First-principles data

formula; space group; system; method; volume [Å³/atom]
Zr2S; No. 194; at 5 GPa; OFR2; 19
Hf2SnS2Se4; No. 156; at 3 GPa; PET-OMat-S+D3(BJ) (machine-learned potential); 22